We ran PBEsol on wurtzite AlN with Dy on 25% of the cation sites (stress-free, one quasi-random Al36Dy12N48 cell) and found that its ε_11^S (static, ⊥ c) is 10.29 and its ε_zz (static, z ∥ c) at constant strain is 13.00.

We ran r2SCAN on wurtzite-structure ZnO with 4.17% cation-site occupancy by titanium and 4.17% charge-compensating metal-site vacancies (σ = 0, single SQS configuration, Zn44Ti2O48) (remark: not checked against measurements) and found that its ε_11^S (static, ⊥ c) is 8.85 and its ε_zz (static, z ∥ c) at constant strain is 10.37.

When wurtzite Al0.75Sc0.25N with Zn on 2.08% of the cation sites and Zr on 2.08% of the cation sites (stress-free, one quasi-random Al34Sc12ZrZnN48 cell) is calculated with r2SCAN, the ε_11^S (static, ⊥ c) is 9.35 and the ε_zz (static, z ∥ c) at constant strain is 12.37.

We ran HSE06 on wurtzite ZnO with Mg on 33.3% of the cation sites (stress-free, one quasi-random Zn32Mg16O48 cell) (remark: not checked against measurements) and found that its ε_11^S (static, ⊥ c) is 7.05 and its ε_zz (static, z ∥ c) at constant strain is 8.06.

We ran r2SCAN+rVV10 on wurtzite AlN with 8.33% Sc on the cation sublattice ((0001) layer biaxially strained by -2%, one Al44Sc4N48 quasirandom cell, no configurational averaging) (remark: not checked against measurements) and found that its ε_11^S (static, ⊥ c) is 7.93 and its ε_zz (static, z ∥ c) at constant strain is 9.46.

When (Ca, Ge)-codoped w-AlN with Ca on 16.7% and Ge on 16.7% of cation sites (σ = 0, single SQS configuration, Al32Ca8Ge8N48) is calculated with HSE06, the ε_11^S (static, ⊥ c) is 9.03 and the ε_zz (static, z ∥ c) at constant strain is 10.43.

When wurtzite Al0.75Sc0.25N with Mg on 12.5% of the cation sites and compensating vacancies on 4.17% of the N sites (σ = 0, single SQS configuration, Al30Sc12Mg6N46) is calculated with LDA, the ε_11^S (static, ⊥ c) is 9.81 and the ε_zz (static, z ∥ c) at constant strain is 14.34.

When wurtzite Al0.75Sc0.25N with 16.7% La on the cation sublattice ((0001) layer biaxially strained by 0%, one Al28Sc12La8N48 quasirandom cell, no configurational averaging) is calculated with PBEsol (remark: not checked against measurements), the ε_11^S (static, ⊥ c) is 13.44 and the ε_zz (static, z ∥ c) at constant strain is 17.01.

We ran r2SCAN on wurtzite AlN with 8.33% La on the cation sublattice ((0001) layer biaxially strained by +3%, one Al44La4N48 quasirandom cell, no configurational averaging) (remark: not checked against measurements) and found that its ε_11^S (static, ⊥ c) is 10.17 and its ε_zz (static, z ∥ c) at constant strain is 12.10.

When wurtzite Al0.67Sc0.33N with 8.33% Ga on the cation sublattice ((0001) layer biaxially strained by 0%, one Al28Sc16Ga4N48 quasirandom cell, no configurational averaging) is calculated with LDA (remark: not checked against measurements), the ε_11^S (static, ⊥ c) is 9.95 and the ε_zz (static, z ∥ c) at constant strain is 13.85.

When wurtzite ZnO with Be on 25% of the cation sites (stress-free, one quasi-random Zn36Be12O48 cell) is calculated with r2SCAN (remark: not checked against measurements), the ε_11^S (static, ⊥ c) is 8.67 and the ε_zz (static, z ∥ c) at constant strain is 10.00.

When wurtzite AlN with Zn on 4.17% of the cation sites and Ti on 4.17% of the cation sites (stress-free, one quasi-random Al44Zn2Ti2N48 cell) is calculated with r2SCAN+rVV10, the ε_11^S (static, ⊥ c) is 8.21 and the ε_zz (static, z ∥ c) at constant strain is 9.91.

When (Zn, Si)-codoped w-GaN with Zn on 8.33% and Si on 8.33% of cation sites ((0001) layer biaxially strained by -2%, one Ga40Zn4Si4N48 quasirandom cell, no configurational averaging) is calculated with LDA (remark: not checked against measurements), the ε_11^S (static, ⊥ c) is 9.47 and the ε_zz (static, z ∥ c) at constant strain is 10.84.

We ran r2SCAN on wurtzite AlN with Er on 25% of the cation sites (stress-free, one quasi-random Al36Er12N48 cell) and found that its ε_11^S (static, ⊥ c) is 9.42 and its ε_zz (static, z ∥ c) at constant strain is 11.97.

We ran LDA on wurtzite AlN with Sr on 12.5% of the cation sites and Zr on 12.5% of the cation sites (stress-free, one quasi-random Al36Sr6Zr6N48 cell) and found that its ε_11^S (static, ⊥ c) is 10.85 and its ε_zz (static, z ∥ c) at constant strain is 12.79.

We ran HSE06 on wurtzite-type Al0.83Sc0.17N containing O at 12.5% of anion sites and charge-balancing cation vacancies at 4.17% of cation sites (σ = 0, single SQS configuration, Al38Sc8N42O6) and found that its ε_11^S (static, ⊥ c) is 8.10 and its ε_zz (static, z ∥ c) at constant strain is 12.70.

When wurtzite GaN with 8.33% In on the cation sublattice ((0001) layer biaxially strained by +2%, one Ga44In4N48 quasirandom cell, no configurational averaging) is calculated with LDA (remark: not checked against measurements), the ε_11^S (static, ⊥ c) is 10.68 and the ε_zz (static, z ∥ c) at constant strain is 11.36.

We ran r2SCAN+rVV10 on (Be, Si)-codoped w-AlN with Be on 25% and Si on 25% of cation sites (σ = 0, single SQS configuration, Al24Be12Si12N48) and found that its ε_11^S (static, ⊥ c) is 8.91 and its ε_zz (static, z ∥ c) at constant strain is 10.03.

We ran PBEsol on wurtzite ZnO with Na on 4.17% of the cation sites and B on 4.17% of the cation sites (stress-free, one quasi-random Zn44Na2B2O48 cell) (remark: not checked against measurements) and found that its ε_11^S (static, ⊥ c) is 10.17 and its ε_zz (static, z ∥ c) at constant strain is 10.66.

When wurtzite AlN with Ca on 25% of the cation sites and Zr on 25% of the cation sites (stress-free, one quasi-random Al24Ca12Zr12N48 cell) is calculated with HSE06, the ε_11^S (static, ⊥ c) is 11.01 and the ε_zz (static, z ∥ c) at constant strain is 15.81.

When wurtzite AlN with 16.7% La on the cation sublattice ((0001) layer biaxially strained by -1%, one Al40La8N48 quasirandom cell, no configurational averaging) is calculated with r2SCAN (remark: not checked against measurements), the ε_11^S (static, ⊥ c) is 11.07 and the ε_zz (static, z ∥ c) at constant strain is 13.11.

When wurtzite AlN with 16.7% Lu on the cation sublattice ((0001) layer biaxially strained by -2%, one Al40Lu8N48 quasirandom cell, no configurational averaging) is calculated with r2SCAN+rVV10 (remark: not checked against measurements), the ε_11^S (static, ⊥ c) is 8.38 and the ε_zz (static, z ∥ c) at constant strain is 10.05.

When (Mg, Sn)-codoped w-AlN with Mg on 8.33% and Sn on 8.33% of cation sites (σ = 0, single SQS configuration, Al40Mg4Sn4N48) is calculated with r2SCAN+rVV10, the ε_11^S (static, ⊥ c) is 8.21 and the ε_zz (static, z ∥ c) at constant strain is 9.93.

We ran r2SCAN on wurtzite ZnO with Mg on 50% of the cation sites, with the dopants filling adjacent basal planes in turn (stress-free, Zn24Mg24O48 cell) (remark: not checked against measurements) and found that its ε_11^S (static, ⊥ c) is 6.97 and its ε_zz (static, z ∥ c) at constant strain is 7.65.